When a Pt₈Co(100) slab (I4/mmm) (4.1 Å film) is calculated with PBEsol+DMFT, the max. long-lived d moment (PM state) is 1.833 Bohr magnetons and the maximum equal-time d-shell moment is 2.012 Bohr magnetons.